Simulation summary

reaction HfCp(NH)Cl3* → Hf(HCl)CpNCl2* on Hf/N-terminated HfN(100) by r2SCAN+rVV10//rev-vdW-DF2 (remark: this method puts whole depositions too far uphill; an adsorbate's ring lies on the surface, and has nearly left its metal) => reaction energy with each species adsorbed separately 2.71 eV
Ge(001)–GeO₂ interface, O atom (bonded to 2 Ge at 1.73 to 1.75 Å with an angle of 129°; 2.7 Å from the defect's centre; 4.0 Å into the amorphous GeO2 from the interface) at an O vacancy (charge 0; 1.5 Å into the amorphous GeO2 from the interface) in a stack by r2SCAN ΔSCF on HSE06 geometries (remark: atoms' shifts narrowly missed their lab check; one small model of the interface) => O 1s chemical shift from the average binding energy in the bulk-like region of the amorphous GeO₂ in the absence of the defect -0.51 eV
MFM capacitor at 0 V (ferroelectric: Pca21 Hf₀.₅Zr₀.₅O₂ (111), both electrodes: Pt (111)), 6 cation planes thick, ordered alloy, fcc Pt strained to fit the film, abrupt single-domain model, polarization counted from cubic fluorite, with 1/2 N added for each outermost cation at its top interface by LDA on r2SCAN+rVV10 geometries (remark: not checked against measurements; an electrode reconstructed) => change in mean electron barrier of both interfaces on polarization reversal (Pup − P_down) -0.35 eV, up-polarity energy with respect to down polarity 0.00 J m-2
hydroxylated α-Al₂O₃(11̄02) substrate with 4.1 × 10¹⁴ terminal and 4.1 × 10¹⁴ bridging OH groups per cm², C atom (bonded to O and 2 C; one of 2 alike) of intact adsorbed acetylacetone (enol), 0.82 nm⁻² coverage by r2SCAN+rVV10 (remark: at best metastable, as a reacted form is lower) => d(C–O) 1.26 Å, min. C-C bond distance 1.41 Å, longest C–C bond length 1.49 Å, height above the topmost non-hydrogen atom of the adsorbate-free surface 1.2 Å